Calculated properties

r2SCAN and r2SCAN+rVV10 run on iodargyrite (silver iodide) (remark: signs depend on the cell's orientation) finished: bare electronic contribution to r33 = -0.64 pm/V, bare electronic contribution to r13 = 0.44 pm/V, bare electronic contribution to r51 = 0.44 pm/V
r2SCAN+rVV10 run on InK3P2 (space group Ibam) finished: mean phonon frequency ⟨ω⟩ for K atoms = 107 cm⁻¹, mean phonon frequency ⟨ω⟩ for In atoms = 116 cm⁻¹, mean phonon frequency ⟨ω⟩ for P atoms = 205 cm⁻¹
r2SCAN+rVV10 run on Cu2HgSe4Sn (space group Pmn2_1), for T = 300 K finished: median mean free path of heat-carrying phonons = 85 nm, median vg of heat-carrying phonons = 1.6 km s⁻¹, median relaxation time of heat-carrying phonons = 42 ps
r2SCAN+U run on AsMgNi2O6 (space group P1) finished: average on-site IFC (Mg) = 163 N/m, average on-site IFC (Ni) = 306 N/m, average on-site IFC (As) = 508 N/m, average on-site IFC (O) = 248 N/m
r2SCAN meta-GGA run on AlAs8In7 (space group F-43m), Al 2p core-level photoemission, reference: aluminium, in space group 225 finished: core-level binding energy referenced to the VBM = 73.16 eV, BE shift = 0.46 eV, initial-state contribution to the core-level shift = -0.07 eV, final-state contribution to the CLS = 0.53 eV
r2SCAN meta-GGA run on BiO7Sr4 (space group P2_1) finished: √⟨u²⟩ per Cartesian component for Sr at 0 K = 0.041 Å, √⟨u²⟩ per Cartesian component for Bi at 0 K = 0.027 Å, √⟨u²⟩ per Cartesian component for O at 0 K = 0.065 Å
r2SCAN meta-GGA run on Sc2Ti2O7 (space group C2/m) finished: formation energy relative to the convex hull = 10 meV atom⁻¹, cohesive energy per atom = 6.95 eV per atom, D_calc = 3.43 g/cc
r2SCAN+rVV10 run on Nb2PdS4Se2 (space group C2/m), for T = 300 K finished: median speed of heat-carrying phonons along the lowest-κ direction = 1.3 km s⁻¹, median phonon scattering time for heat-carrying modes in the direction of poorest heat conduction = 76 ps
r2SCAN+SOC run on CaGeS4Sr (space group P2_1/m), n-type conduction finished: thermoelectric power at 900 K and a carrier density of 1e+18 cm⁻³ = -713 uV/K, thermoelectric power at 900 K and a carrier density of 1e+19 cm⁻³ = -515 uV/K, thermoelectric power at 900 K and a carrier density of 1e+20 cm⁻³ = -321 uV/K, thermoelectric power at 900 K and a carrier density of 1e+21 cm⁻³ = -147 uV/K
r2SCAN+SOC run on ZnC4N2H4I2 (space group P2_1/m), valence-band holes finished: peak relaxation-time-normalized power factor at room temperature = 10 ×10¹⁰ W/(m K² s), peak relaxation-time-normalized power factor at 600 K = 12 ×10¹⁰ W/(m K² s), peak relaxation-time-normalized power factor at 900 K = 11 ×10¹⁰ W/(m K² s)
HSE06+SOC run on AlBa3Sb3 (space group Cmce) finished: thermopower of the undoped material at 600 K assuming DOS-proportional scattering = -310 uV/K, thermopower of the undoped material at 900 K assuming DOS-proportional scattering = -254 uV/K
r2SCAN meta-GGA run on IrO8Ru3 (space group Immm) (remark: may be too low, without LO-TO splitting) finished: highest phonon frequency ω_max = 725 cm⁻¹